Calculated properties

When CuAuSn in I4/mmm (+1% biaxial strain in the (001) plane) is calculated with HSE06, the D(E) averaged from about 0.2 eV below to about 0.2 eV above E<sub>F</sub> is 0.250 states/eV per atom, the elastic strain energy is 1.784 meV atom⁻¹ and the mean in-plane stress σ<sub>∥</sub> (positive = tensile) is 1.546 GPa.
We ran HSE06 on ScZrZn4Ga2 in P-6m2 and found that its D(E) averaged from about 0.2 eV below to about 0.2 eV above E<sub>F</sub> is 0.372 states/eV per atom.
When Mg<sub>2</sub>RuGa<sub>3</sub> in R-3m (-3% biaxial strain in the (0001) plane, other dimensions held) is calculated with HSE06, the D(E) averaged from about 0.2 eV below to about 0.2 eV above E<sub>F</sub> is 0.259 states/eV per atom, the elastic strain energy is 21.75 meV atom⁻¹ and the mean in-plane stress σ<sub>∥</sub> (positive = tensile) is -7.679 GPa.
We ran r²SCAN on TiHfMoSi<sub>6</sub> in P2 and found that its D(E) averaged from about 0.2 eV below to about 0.2 eV above E<sub>F</sub> is 0.248 states/eV per atom.
We ran r²SCAN on Sn2GePb5 in Cmm2 (+3% biaxial strain in the (001) plane) and found that its D(E) averaged from about 0.2 eV below to about 0.2 eV above E<sub>F</sub> is 0.210 states/eV per atom, its elastic strain energy is 7.955 meV atom⁻¹ and its mean in-plane stress σ<sub>∥</sub> (positive = tensile) is 1.125 GPa.
We ran SCAN on CaIn<sub>2</sub>Sn<sub>2</sub> in P-3m1 (on the lattice of CaIn2Ge2) and found that its D(E) averaged from about 0.2 eV below to about 0.2 eV above E<sub>F</sub> is 0.159 states/eV per atom.
When Hf2CoZnGe2 in P3m1 is calculated with PBEsol, the D(E) averaged from about 0.2 eV below to about 0.2 eV above E<sub>F</sub> is 0.544 states/eV per atom, the Voigt–Reuss–Hill shear modulus is 73.45 GPa, the Young's modulus E in the Hill approximation is 188.9 GPa, the C<sub>11</sub> is 249.4 GPa, the C<sub>12</sub> is 114.2 GPa and the C<sub>13</sub> is 102.5 GPa.
We ran PBEsol on YBaCuFeO<sub>5</sub> in P4mm (+1% uniaxial strain along [001]) (remark: not the ground state) and found that its D(E) averaged from about 0.2 eV below to about 0.2 eV above E<sub>F</sub> is 0.229 states/eV per atom, its spin polarisation near the Fermi level is -14.07 %, its largest on-site spin moment is 3.245 μ_B, its elastic strain energy is 0.345 meV atom⁻¹ and its uniaxial stress (+ tensile, − compressive) is 0.929 GPa.
When Heusler FeCo<sub>2</sub>Ga (-1.5% uniaxial strain along [111]) is calculated with r2SCAN+SOC, the D(E) averaged from about 0.2 eV below to about 0.2 eV above E<sub>F</sub> is 0.374 states/eV per atom, the largest on-site spin moment is 2.905 μ_B and the largest single-atom μ<sub>orb</sub> (magnitude) is 0.040 μ_B.
We ran r²SCAN on LaSc<sub>2</sub>NC<sub>2</sub> in P-3m1 (on the lattice of LaSc2NO2) and found that its D(E) averaged from about 0.2 eV below to about 0.2 eV above E<sub>F</sub> is 0.892 states/eV per atom.
When Sn<sub>2</sub>TiS<sub>3</sub>Se<sub>3</sub> in R3 is calculated with PBEsol, the D(E) averaged from about 0.2 eV below to about 0.2 eV above E<sub>F</sub> is 0.213 states/eV per atom.
When HfZrCoNi in Amm2 (+1% biaxial strain in the (001) plane) is calculated with AM05, the D(E) averaged from about 0.2 eV below to about 0.2 eV above E<sub>F</sub> is 0.806 states/eV per atom and the Fermi velocity averaged over the Fermi surface is 3.038 10⁵ m/s.